| crystal | system | theory | remark | result |
|---|---|---|---|---|
| an O vacancy in amorphous In-Zn oxide (In:Zn = 1:2) | mean over sites, Fermi level at the conduction band minimum, against ½O2 | r²SCAN | a learned potential made the glass; not checked against measurements | defect formation energy E^f[X^q] for q = +2 2.46 eV |
| F at an interstitial site in amorphous In-Ga oxide (In:Ga = 1:1 at. ratio) | fluoride site at q = -1, bond lengths F–Ga 2.02 and 2.06 Å, F–In 2.40 Å, E_F at the CBM, relative to ½F2 | HSE06 (relaxed in HSE06) | a learned potential made the glass; not checked against measurements; one site in one model | defect formation energy E^f[X^q] for q = -1 -2.91 eV |
| CHC on N-precovered Ru(0001) (3.9 N/nm²) | 1.02 nm² of surface per periodic cell | RPBE//rev-vdW-DF2 | the same calculation in rev-vdW-DF2 missed its lab check on clean surfaces; the layer rearranges into a higher form than its reference, and a lower one may exist; the search may have missed a lower arrangement of the layer | formation energy with CH4(g) and H2(g) as reference states 3.37 eV; change in adsorption energy relative to the clean surface (positive = weaker binding) 0.80 eV |
| cyclo[C(CHC)CHCHCHCH] adsorbed on Rh(111) precovered with 3.0 I per nm² | 1.01 nm² of surface per periodic cell | RPBE//rev-vdW-DF2 | the same calculation in rev-vdW-DF2 missed its lab check on clean surfaces | formation energy with CH4(g) and H2(g) as reference states 9.39 eV; change in adsorption energy relative to the clean surface (positive = weaker binding) 0.69 eV |
| vacant O site near the interface of the HfO2/SiO2 stack on the (001) face of Si | 2.6 Å into the amorphous SiO2 from interface 3, the second interface of SiO2 with HfO2, at a site bonded to 1 Hf + 1 Si, Fermi level at the VBM of Si, against O2 molecules | HISS | one site in one model; not checked against measurements | E^f (q = +2) 5.60 eV; E^f (q = +1) 6.09 eV; E^f (q = 0) 6.67 eV |
| SiOC(CH3)(CHC(CH3)(O))* on Si-terminated PtSi(011) (b < a < c setting) | - | RPBE//rev-vdW-DF2 | the same calculation in rev-vdW-DF2 missed its lab check | E_form using CH4, H2O, SiH4 and H2 gases as references 5.33 eV |
| O_i defect in amorphous In-Ga-Zn oxide, cation ratio In:Ga:Zn = 1:2:1 | at a site where it rests at charge 0 as a peroxide ion, with O bonded to Zn at 2.00 Å, Zn at 2.03 Å, Zn at 2.14 Å, and O bonded to Ga at 2.03 Å, Fermi level at the conduction band minimum, against ½O2 | HISS | a learned potential made the glass; not checked against measurements, and a related check on crystals missed; a single hole may be bound too weakly; one site in one model | defect formation energy E^f[X^q] for q = -1 0.03 eV |
| CH3C adsorbed on Ir(111) | - | RPBE//rev-vdW-DF2 | the same calculation in rev-vdW-DF2 missed its lab check | formation energy with CH4(g) and H2(g) as reference states 1.35 eV |
| interstitial O in amorphous In-Ga-Zn oxide (In:Ga:Zn = 2:3:1) | at a site where it rests at charge 0 as a peroxide ion, with O bonded to Ga at 1.97 Å, In at 2.33 Å, In at 2.58 Å, and O bonded to In at 2.29 Å, In at 2.43 Å, Fermi level at the conduction band minimum, against ½O2 | r²SCAN | a learned potential made the glass; not checked against measurements, and a related check on crystals missed; one site in one model | defect formation energy E^f[X^q] for q = 0 0.69 eV; defect formation energy E^f[X^q] for q = -2 -1.45 eV |
| Mo((CH3)3CN)2(NH2) adsorbed on Mo/N-terminated β-Mo2N(001) | - | optB88-vdW//rev-vdW-DF2 | the same calculation in rev-vdW-DF2 missed its lab check; the program warned about an electronic state | E_f (vs. Mo(s), CH4(g), NH3(g), H2(g)) 2.02 eV |
| HCO(ads) on Si-terminated WSi2(112), tetragonal phase | - | optB88-vdW//rev-vdW-DF2 | the same calculation in rev-vdW-DF2 missed its lab check | ΔE_f (vs. CH4(g), H2O(g), H2(g)) 1.12 eV |
| an O vacancy near the interface of SiO2 on Si(001) (model 2) | 1.4 Å into the amorphous SiO2 from interface 1, at a site bonded to 2 Si, Fermi level at the VBM of Si, against O2 molecules | r²SCAN | one site in one model; not checked against measurements | E^f (q = 0) 5.01 eV |
| O at an interstitial site in amorphous In-Ga oxide (In:Ga = 3:1 at. ratio) | Fermi energy at the conduction band edge, ½O2 reference, site relaxing to an O–O peroxide dimer in the 0 charge state, with Ga at 1.95 Å and In at 2.22 Å on one end, Ga at 1.93 Å and In at 2.33 Å on the other | HISS | a learned potential made the glass; not checked against measurements, and a related check on crystals missed; a single hole may be bound too weakly; one site in one model | defect formation energy E^f[X^q] for q = -1 0.65 eV |
| SiBrI2 adsorbed on Si-terminated tetragonal MoSi2(112) | - | optB88-vdW//rev-vdW-DF2 | the same calculation in rev-vdW-DF2 missed its lab check | E_form using HBr, SiH4, HI and H2 gases as references -3.73 eV |
| N on O's site in amorphous Ga2O3 | at an O site originally bonded to Ga at 1.81 Å, Ga at 1.87 Å, Ga at 1.92 Å, Fermi level at the conduction band minimum, against ½N2 and ½O2 | r²SCAN | a learned potential made the glass; not checked against measurements, and a related check on crystals missed; a single hole may be bound too weakly; one site in one model | defect formation energy E^f[X^q] for q = 0 4.82 eV |
| CH3C(CH)CH2 adsorbate on RuAl(100), Al-terminated | - | rev-vdW-DF2 | this method missed its lab check | formation energy with CH4(g) and H2(g) as reference states 3.34 eV |
| SiH3 adsorbed on Mo(110) precovered with 4.5 N(CH3)2 per nm² | 1.12 nm² cell | RPBE//rev-vdW-DF2 | the same calculation in rev-vdW-DF2 missed its lab check on clean surfaces; the layer rearranges into a higher form than its reference, and a lower one may exist | formation energy with SiH4(g) and H2(g) as reference states -0.55 eV; change in adsorption energy relative to the clean surface (positive = weaker binding) 1.05 eV |
| Cl on O's site in amorphous InGaZnO4 (cooled at 270 K/ps) | mean over sites, Fermi level at the conduction band minimum, against ½Cl2 and ½O2 | HSE06 (relaxed in HSE06) | a learned potential made the glass; not checked against measurements; some of its traps are shallow in r2SCAN, and may ionise in a larger cell | defect formation energy E^f[X^q] for q = -1 2.85 eV |
| CH3C(CH2)N–NiSi(010) adsorption system (nickel/silicon surface termination, Miller indices in the b < a < c setting) | - | r²SCAN+rVV10//rev-vdW-DF2 | the same calculation in rev-vdW-DF2 missed its lab check | ΔE_f (vs. CH4(g), NH3(g), H2(g)) 2.07 eV |
| substitutional hydrogen on an oxygen site, H_O, in amorphous indium gallium zinc oxide (In:Ga:Zn = 1:1:2) | Fermi level at the CBM, ½O2 and ½H2 as reference states, averaged over 3 sites with 1 Ga and 2 Zn as nearest neighbors | HSE06 | a learned potential made the glass; not checked against measurements; some of its traps are shallow in r2SCAN, and may ionise in a larger cell | defect formation energy E^f[X^q] for q = -1 4.77 eV |
| CNH2 adsorbed on Al/Rh-terminated RhAl(110) | - | optB88-vdW//rev-vdW-DF2 | the same calculation in rev-vdW-DF2 missed its lab check | ΔE_f (vs. CH4(g), NH3(g), H2(g)) 1.52 eV |
| N on O's site in amorphous Ga-Zn oxide (Ga:Zn = 5:1) | at an O site originally bonded to Ga at 1.82 Å, Ga at 1.84 Å, Ga at 1.95 Å, Fermi level at the conduction band minimum, against ½N2 and ½O2 | HSE06 | a learned potential made the glass; not checked against measurements, and a related check on crystals missed; one site in one model; may include the glass's own relaxation | defect formation energy E^f[X^q] for q = -1 3.37 eV |
| Ga vacancy near the interface of Al2O3 on GaN(0001) | 4.2 Å into the GaN from interface 2, the N face, (000-1), of GaN against Al2O3, at a site bonded to 4 N, Fermi level at the VBM of GaN, against α-Ga | HISS | one site in one model; the defect moves or rebonds away from this site; not converged with the cell's size; an unsure charge correction; a hybrid's energy for a metal is a doubtful reference; not checked against measurements | E^f (q = +4) 3.66 eV |
| Al(N(CH3)2) adsorbed on Al-terminated Al3Ta(110) | - | optB88-vdW//rev-vdW-DF2 | the same calculation in rev-vdW-DF2 missed its lab check | E_f (vs. Al(s), CH4(g), NH3(g), H2(g)) 1.10 eV |